Computed values

formula, symmetry, system, theory, remark, result
an isolated pair of neutral Mg and Bi atoms, -, "lowest electronic state found, classical scattering by the repulsive part of the potential, Mg striking Bi at rest, by laboratory energy", scalar-relativistic r²SCAN, not checked against measurements, cross-section for nuclear stopping at an energy of 112 eV 86.9 eV Å²; cross-section for nuclear stopping at an energy of 335 eV 158 eV Å²; cross-section for nuclear stopping at an energy of 1116 eV 271 eV Å²; cross-section for nuclear stopping at an energy of 3349 eV 403 eV Å²
MoN, Pnma, diffusion of interstitial H, r²SCAN+rVV10 on rescaled r²SCAN geometries, not checked against measurements, migration energy Em along [010] excluding zero-point energy 0.60 eV; diffusion barrier along [010] with r2SCAN zero-point correction 0.61 eV
alpha-Al2O3, -, N_O, HSE06, an unsure finite-size correction; the host's gap may be too narrow; not checked against measurements, (5+/4+) charge transition level above the VBM 1.11 eV; (5+/4+) charge transition level below the CBM 7.00 eV
oxygen interstitial (O_i) in amorphous In-Ga oxide with In:Ga = 1:1, -, -, HSE06, "a learned potential made the glass; not checked against measurements, and a related check on crystals missed", standard deviation over sites of the Fermi level at which charge states 0 and -2 have equal formation energy 0.18 eV; standard deviation of ε(0/-2) − E_VBM across sites 0.19 eV
bare (0001) face of ruthenium, -, "TiCl4 adsorbed on a full inhibitor layer of acetic acid (bound by AcOH → C2H3O2* + ½ H2; 7.6 per nm²), less one molecule per cell,, cell footprint 1.57 nm²", transition-state theory on rev-vdW-DF2//r²SCAN+rVV10, not checked against measurements; with estimated vibrations, "Arrhenius activation energy Ea,des for desorption of the intact molecule, T = 250 °C 0.47 eV; log10 k_des (k_des in s⁻¹) for desorption of the intact molecule at 150 °C 10.5; log10 k_des (k_des in s⁻¹) for desorption of the intact molecule at 250 °C 11.6; log10 k_des (k_des in s⁻¹) for desorption of the intact molecule at 350 °C 12.3"
an extra La atom in organosilicate glass (SiCOH) with CH2 as a quarter of its bridges, -, "charge +3, mean over cells' lowest sites", r2SCAN, this method missed its lab check; the glass is a bond-switching model, NN distance around La 2.45 Å
"the aqueous conversion of [HfCl(OH)4(H2O)]⁻ (octahedral, singlet) to [HfCl(OH)4]⁻ (trigonal bipyramidal, singlet)", -, balanced by liquid water, r²SCAN-D4/SMD//B3LYP-D4 with no outer waters, not checked against measurements, standard Gibbs energy change at 25 °C 8.6 kJ/mol
Si(100)-(2×1):Cl with one Cl per dimer atom, -, "etch step (*O)(*Si)(*SiCl)SiCl + HCl(g) → (*Si)(*SiCl)SiCl2···*OH (HCl adding across the Si-O back bond; O inserted in one of its back bonds), computational cell spanning 1.18 nm² in the surface plane", transition-state theory on HSE06-D3(BJ)//r²SCAN+rVV10 with a ωB97M-V cluster correction, r2SCAN+rVV10 missed its lab check on barriers, "decadic logarithm of the barrier-crossing frequency per vacant site in s⁻¹ from the gas at 1 Torr and 25 °C -18.9; decadic logarithm of the barrier-crossing frequency per vacant site in s⁻¹ from the gas at 1 Torr and 250 °C -9.7; decadic logarithm of the barrier-crossing frequency per vacant site in s⁻¹ from the gas at 1 Torr and 600 °C -4.7; log10 k (k in s⁻¹, reaction from the adsorbed state, 25 °C) -12.4"
gaseous Al(OH), -, name: hydroxoaluminium, r²SCAN-D4//ωB97X-D3(BJ), not checked against measurements, vertical IP 8.82 eV; adiabatic ionization potential 8.72 eV
amorphous phase of In-Ga-Zn-O with 1:4:1 cation stoichiometry, -, "13 non-hydroxyl O atoms (those within 4 Å of the defect) at interstitial H (charge -1; as a hydroxyl; nearest metals Ga at 2.4 Å, In at 2.4 Å, Ga at 2.6 Å, Ga at 2.7 Å and Ga at 3.3 Å)", r2SCAN, "not checked against measurements; a learned potential made the glass; metals trap two of the electrons, and in HSE06 such forms are almost never as stable as charge +1; includes a lasting rearrangement of the glass; without the cell's charged background, about 0.2 eV higher per unit of positive charge", "average O 1s XPS binding-energy shift (initial-state approximation, referenced to the same atoms without the defect) -0.05 eV"
a-SiO2 with a surface OH coverage of 4.1 per nm², -, "tetrakis(dimethylamido)hafnium adsorbed on a full inhibitor layer of 1,2,4-triazole (bound by triazole + OH* → C2H2N3* + H2O; 3.4 per nm²), less one molecule per cell,, surface cell area 1.45 nm², p = 10 Pa", transition-state theory on r²SCAN+rVV10, not checked against measurements; one patch of a glass that a learned potential made; the slab has a lower form; with estimated vibrations, "lg θeq for molecular adsorption at 250 °C, with no reactions considered -7.7"
a-InGaZnO4 at a low density of 5.24 g/cm³, -, "O atom (bonded to 3 In and 1 Zn; 3.35 Å from the defect) at interstitial H (charge +1; as a hydroxyl; nearest metals Zn at 2.4 Å, Zn at 2.5 Å, In at 2.7 Å, Ga at 3.5 Å and In at 3.6 Å)", r2SCAN, "not checked against measurements; a learned potential made the glass; without the cell's charged background, about 0.2 eV higher per unit of positive charge; with the core hole its sign may differ", "O 1s binding energy shift in the initial-state approximation, relative to the O mean in the pristine film -0.43 eV; initial-state oxygen 1s core-electron binding energy minus that of the same atom without the defect 0.05 eV"
substitutional fluorine impurity (F_O) in an amorphous oxide of Ga and Zn in the atomic ratio 5:1, -, "O site, pre-defect bonds to Ga of 1.81/1.87/1.96 Å, EF = EC, vs. ½F2 and ½O2", HISS, a learned potential made the glass; not checked against measurements; one site in one model, E_f (q = +1) 0.25 eV
Mo5Si3, I4/mcm, stoichiometric crystal, r²SCAN + transition-state theory with r²SCAN vibrations, this method missed its lab check on diffusion in compounds; a lower path may exist, "local Arrhenius slope −kB ∂ln D/∂(1/T) at 300 °C for net-transport, non-tracer D of whole formula units within the basal plane 5.65 eV; lg(D⊥c/(cm²/s)) for net, non-tracer transport of complete formula units, T = 100 °C -75.4; lg(D⊥c/(cm²/s)) for net, non-tracer transport of complete formula units, T = 300 °C -48.7; lg(D⊥c/(cm²/s)) for net, non-tracer transport of complete formula units, T = 400 °C -41.4; pre-exponential factor of the net-transport (non-tracer) diffusion coefficient of whole formula units in the basal plane 9 cm²/s; ΔV* of the net-transport diffusivity of whole formula units (not tracer), in the basal plane 1.31 atomic volumes"
H-elimination step cyclo[C(CHC)CHCHCHCH]* → cyclo[C(CC)CHCHCHCH]* + H* on an Mo(110) slab, -, -, harmonic transition-state theory on r²SCAN+rVV10//rev-vdW-DF2, the same calculation in rev-vdW-DF2 missed its lab check on barriers, "log10(kf/s⁻¹) at 200 °C 6.1; log10(kf/s⁻¹) at 300 °C 7.3; log10(kf/s⁻¹) at 400 °C 8.2; log10 of the reverse rate constant in s⁻¹ at 300 °C, per site at unit coverages 3.9"
c-In2O3, -, "Sc_In, charge +1, spin 1/2, on the In site with 6 O at a mean 2.19 Å, about C1 symmetry, nucleus: O with 4 In at 2.12 to 2.30 Å, 2.74 Å from the atom with the most spin", HSE06, -, ¹⁷O HFC principal value Aii (lowest in magnitude) 5.98 MHz; intermediate-magnitude principal value of the ¹⁷O hyperfine tensor 6.31 MHz; ¹⁷O HFC principal value Aii (greatest in magnitude) -43.3 MHz; core spin-polarisation contribution to A_iso(¹⁷O) 14.3 MHz
monoclinic HfO2, -, "V_Hf-H_i pair, charge -1, at a 3-fold site of O, C1 symmetry, local vibrational mode: the 3rd highest of 3, shared by the defect's O and H", r2SCAN, "its lab check passed, but had no case like this; the structure may be metastable in r2SCAN; the structure changed as it relaxed", mode frequency (harmonic) 889 cm-1; ω_harm (¹⁶O→¹⁸O at defect O) 870 cm-1; harmonic LVM frequency (¹⁸O instead of ¹⁶O on one atom 1.47 Å away from the defect oxygen) 874 cm-1
the reaction Co(NO)* → Co* + NO* on Al/Co-terminated CoAl(110), -, -, harmonic transition-state theory on RPBE//rev-vdW-DF2, may include the slab's own magnetism; the program warned about an electronic state; the saddle has no imaginary mode on a rigid slab; an earlier saddle may be higher, "log10 of the reverse rate constant in s⁻¹ at 300 °C, per site at unit coverages 8.9"
free-standing β-Ga2O3 (001) slab (C2/m phase) with 6 cation layers, -, "2×1 slab supercell, top and bottom each binding 2 NH3 per 37 Å² cell, (hkl) in the 12.2 × 3.0 × 5.8 Å setting", r²SCAN+rVV10, not checked against measurements; sensitive to the arrangement of H, average bond length d of OH with 2 cation neighbors on the lower-vacuum-level side 1.95 Å; mean q_Bader of OH bound to 2 cations (face with lower E_vac) -0.69 e
CH2CHCHC* → CHCHCHC* + H* on Ni(111), -, -, r²SCAN+rVV10//rev-vdW-DF2, the same calculation in rev-vdW-DF2 missed its lab check, "ETS − EIS, with the adsorbed reactant as initial state 0.63 eV"
"SiH3Cl/hydroxylated anatase TiO2(001), terminal OH density 4.7 nm⁻²", -, associative (non-dissociative) adsorption at 0.78 nm⁻², r²SCAN+rVV10, "not checked against measurements; partly dissociated, with a bond stretched by over 18%; the real surface's reconstruction is left out", binding energy to the surface (negative if bound) -0.72 eV
"aqueous conversion of [Hf(C2H5NO2)(OH)2(H2O)3]²⁺ (distorted pentagonal bipyramidal, singlet, ligand bound by 2 carboxyl O, protonated at amine N) to [Hf(C2H5NO2)(OH)2(H2O)3]²⁺ (octahedral, singlet, ligand bound by 1 carboxyl O, protonated at amine N)", -, "ligand, in any protonation state: glycinate", LC-ωPBE-D3(BJ)/SMD//B3LYP-D4 with no outer waters, not checked against measurements, standard Gibbs energy change at 25 °C -6.5 kJ/mol
fcc Ir(111) / 4 atomic planes of CsCl-type NiAl(110) / fcc Ir(111) junction, -, "listed from the bottom up, matched at 13:7:13 surface cells, strained by up to 1.8%, close-packed rows parallel, the two leads twinned", RPBE, the same calculation in r2SCAN missed its lab check; an idealized interface, work of adhesion between the NiAl and the upper Ir 3.54 J m⁻²
[MoO3(H3SiO4)2(H2O)]²⁻ anion in water, -, "distorted octahedral, singlet, ligand bound by 2 O, protonated at O ×6; ligand, in any protonation state: silicate", ωB97M-V/SMD//B3LYP-D4 with no outer waters, -, IAO charge on Mo 1.82 e; average net charge per H3SiO4 ligand from IAO population analysis -0.76 e; total IAO partial charge of the H₂O ligand 0.04 e; average net charge per oxo ligand from IAO population analysis -0.79 e; most positive IAO partial charge among the hydrogen atoms 0.421 e
Cu2O(100) with 5.6 bridging OH per nm² (a model of copper's native oxide), -, "reaction Hf(NMe2)4 → Hf(NMe2)3* + NMe2* (Hf(NMe2)4 = tetrakis(dimethylamido)hafnium) at a full inhibitor layer of 3-hexyne (bound by hexyne + H* → C6H11*; 2.8 per nm²), less one molecule per cell,, 1.43 nm² cell, gas at 10 Pa", transition-state theory on HSE06-D3(BJ)//r²SCAN+rVV10, not checked against measurements; an unconfirmed saddle; with estimated vibrations, log10(k/s⁻¹) from the adsorbed state at 250 °C -4.5
dissociation of adsorbed CH3OH into adsorbed CH3O and H on Ni/Si-terminated NiSi(010) (b < a < c setting), -, -, RPBE//rev-vdW-DF2, not checked against measurements, "surface reaction energy ΔE, each adsorbate in its own cell -0.95 eV"
cleavage of the Si–O bond by aqueous F⁻ in the SiF3-OSi(OSiH3)3 cluster model of SiO2, -, "with 3 extra explicit water molecules and 1 M etchant, via an associative route", ωB97M-V/C-PCM//B3LYP-D4, "this method missed its lab check; no saddle was found, so a constrained structure stands in for it", free energy of the Si–F bond-forming transition state TS1 relative to the isolated reactants at 25 °C 33.6 kJ/mol
Al at the Ir Σ3 (112)[1-10] symmetric tilt GB (fcc), -, solute coverage of one atom per 0.72 nm², PBEsol, only its sign in r2SCAN was checked against measurements, "Δ(2γ_int) per solute atom in the Rice-Wang model, solute in the as-cleaved position (negative = embrittling) -0.46 eV"
"fluorinated ZnO(10-10) in the wurtzite structure, 11.9×10¹⁴ F/cm²", -, "reaction Zn* + 2 F* + 2 NH3(g) → Zn vacancy + ZnF2(NH3)2(g) at a top Zn atom (originally bonded to 4 F and 1 O), simulation cell with a 1.34 nm² cross-section parallel to the surface", RPBE//r²SCAN+rVV10, "not checked against measurements; the surface is metastable, as it has a lower form", energy change of the overall reaction per etched atom 0.24 eV
cleavage of the Ti–O bond by aqueous Cl⁻ in the Ti(OH)3-OTi(OH)3 cluster model of TiO2, -, "3 additional explicit waters, etchant concentration 1 mol/L, via initial coordination of the entering group to the metal", ωB97M-V/C-PCM//B3LYP-D4, "this method missed its lab check; includes the metal's uptake of water; the metal may hold too few waters; forms with a further bridge, which can be much lower, were left out", "G_rel of the reactant complex (RC) at 25 °C, with the infinitely separated reactants set to zero -2.7 kJ/mol; free energy of the Ti–Cl bond-forming transition state TS1 relative to the isolated reactants at 25 °C 61.8 kJ/mol; G_rel of the intermediate after coordination of a new non-water ligand to the metal and before bond cleavage (25 °C, reference: separated reactants) 40.0 kJ/mol; Gibbs energy at 25 °C of the second transition state, where the titanium–oxygen bond breaks, referenced to infinitely separated reactants 58.0 kJ/mol; Gibbs free energy change from the separated reactants to the product complex at 25 °C 44.9 kJ/mol"
O at the Σ9 (221)[1-10] symmetric tilt boundary in face-centred cubic Cu, -, "interstitial segregant, 1.3 atoms/nm² of boundary", r2SCAN, -, "nearest-neighbor O-Cu distance (shortest) 2.02 Å; net atomic charge of the O solute from Bader analysis -1.11 e; grain boundary expansion relative to the clean boundary, measured along the boundary normal 0.07 Å"
the reaction Al(C2H5)3* + RuF5* → Al(C2H5)3F* + RuF4* on Al-terminated RuAl(100), -, -, harmonic transition-state theory on optB88-vdW//rev-vdW-DF2, "the same calculation in rev-vdW-DF2 missed its lab check on barriers; only an estimate, as no saddle converged; further bonds break past the saddle", "log10 of the reverse rate constant in s⁻¹ at 300 °C, per site at unit coverages -8.1"